DFT results

[PBEsol, harmonic] Ba₃SiO in R3̄c, #167, element: Ba: lowest ω_opt(Γ) (PBEsol, negative if imaginary) = 8 cm-1, highest Γ-point phonon frequency without LO-TO splitting (PBEsol) = 298 cm-1, lowest phonon frequency at cell-doubling q-points (PBEsol, negative if imaginary) = 22 cm-1, largest imaginary phonon frequency from PBEsol (shown as negative, 0 if none) = 0 cm-1, ω_max (PBEsol phonons) = 302 cm-1, mean vibrational frequency calculated with the PBEsol functional = 124 cm-1
[PBEsol, harmonic] RbNbCl₆ in R3̄, #148, element: Rb: lowest ω_opt(Γ) (PBEsol, negative if imaginary) = 34 cm-1, highest Γ-point phonon frequency without LO-TO splitting (PBEsol) = 360 cm-1, lowest phonon frequency at cell-doubling q-points (PBEsol, negative if imaginary) = 22 cm-1, largest imaginary phonon frequency from PBEsol (shown as negative, 0 if none) = 0 cm-1, ω_max (PBEsol phonons) = 378 cm-1, mean vibrational frequency calculated with the PBEsol functional = 150 cm-1